Computed values

- TaVO5 (#10), at a pressure of 5 GPa: DFT-PBEsol distance from oxygen to the furthest atom in its first coordination sphere 2.058 angstrom, volume strain ε_V -4.518 %
- strontium diazenide (SrN2) (#139): DFT-r2SCAN density of electronic states g(E) within roughly 0.2 eV on either side of the Fermi level 0.513 states/eV per atom, average v_F 5.105 10⁵ m/s
- Hf2ZrTiN4 (#12), under +4.5% shear between [001] and [010]: DFT-r2SCAN density of electronic states g(E) within roughly 0.2 eV on either side of the Fermi level 0.357 states/eV per atom, E_strain 12.12 meV/atom, tangential stress 7.622 GPa
- tin dioxide (SnO2) (#136), using the WO2 cell parameters: DFT-HSE06 calculated E_g^dir 3.402 eV [lab value: unstrained SnO2 (P42/mnm): band gap = 3.5 eV (approximate)]
- AgLi2F3 (Immm), at 4.5 GPa: r2SCAN+D3(BJ) harmonic mean of the directional hole effective masses 1.376 mₑ
- Hg6S2SeTe3 (#8), +2% biaxial strain parallel to (001): MACE-MPA-0+D3(BJ) (machine-learned potential) E_strain 3.183 meV/atom, direction-averaged in-plane stress σ_ip (positive for tension) 0.837 GPa
- Ba3HfSn2O9 (#123): DFT (LDA) calculated band-gap energy 1.3 eV
- YScInN3 (#44): DFT-PBEsol (remark: without LO-TO splitting) maximum zone-center phonon frequency (no LO-TO splitting) 531 cm⁻¹
- Sn5S2Se3 (#12), using the Pb5S2Se3 cell parameters: DFT-PBEsol ⟨d_NN⟩ 2.968 angstrom, avg. NN distance at the Sn site (6 neighbors) 3.008 angstrom
- rhombohedral BTO, +3% biaxial strain parallel to (0001): PBEsol0 calculated band-gap energy 4.7 eV [lab value: unstrained BaTiO3 (perovskite, P4mm): band gap = 3.3 eV (approximate)]
- Cs3SbAsI9 (#156): DFT-PBE (remark: doubtful) harmonic mean of the directional hole effective masses 1.415 mₑ
- Ga4Al2P5As (#8), -2% biaxial strain parallel to (001): GW (G0W0 from PBE) calculated E_g^dir 2.195 eV
- Fe2CoPt2 (#107): DFT (LDA) density of electronic states g(E) within roughly 0.2 eV on either side of the Fermi level 0.967 states/eV per atom, near-E_F spin polarization -37.00 %, maximum spin magnetic moment on a single atom 2.793 Bohr magnetons
- HfZr3O8 (#111): DFT-PBEsol (remark: without LO-TO splitting) maximum zone-center phonon frequency (no LO-TO splitting) 707 cm⁻¹
- TiMo6Al (#200), +3% [111] uniaxial strain: PBE+D2 calculated band-gap energy 0.0 eV
- CaSnO2 (#99): optB88-vdW (remark: doubtful: the cell is unstable against strain in DFT) C11 56.47 GPa, C12 77.23 GPa, C13 18.43 GPa, C33 21.27 GPa, C44 1.08 GPa
- Al2GaP2As (#156): GW (G0W0 from LDA) calculated band-gap energy 1.6 eV
- ZrSi5N8 (#166): MACE-MPA-0 (machine-learned potential) mean atomic volume 9 Å^3/atom
- SnNbS2Se2 (#156): PBE+D3(BJ) (remark: without LO-TO splitting) maximum zone-center phonon frequency (no LO-TO splitting) 345 cm⁻¹
- InAlSb2 (#115), +1% biaxial strain parallel to (001): DFT-PBEsol E_strain 1.310 meV/atom, direction-averaged in-plane stress σ_ip (positive for tension) 0.656 GPa
- CuNiRh2F12 (#2): PET-OMat-S (machine-learned potential) B_0 37 GPa
- MnNiH4 (#65): DFT-PBE calculated band-gap energy 0.0 eV
- SiV2MoO10, ultrathin sheet, uniaxial strain ε_yy = +0.75%, y in-plane and ⊥ shortest lattice vector: DFT-PBEsol E_strain 0.017 meV/atom, σ_2D (uniaxial, tensile positive) 0.286 N/m
- Sr4Ni9O17 (#5): DFT-r2SCAN magnetization M 0.5 μ_B/atom